Simulation summary

Q: What does LDA give for Ti2S2TeSe (Pm) (remark: doubtful: it includes the strain energy of another functional's geometry)?
A: The energy of mixing ΔE<sub>mix</sub> (reference states: TiSSe and TiSTe, both in space group P3m1) is -0.265 meV per atom.